First-principles data

- Cl-for-Cu substitution at the (112)[11̄0] symmetric tilt grain boundary in the θ phase CuAl₂, Cu-site substitution, d = 0.7 Å from the GB plane, GB area per solute 0.83 nm²: r2SCAN meta-GGA (remark: not checked against measurements; the solute relaxes over 1 Å off that site) segregation energy from a substitutional site in bulk CuAl2 (negative if bound) -0.81 eV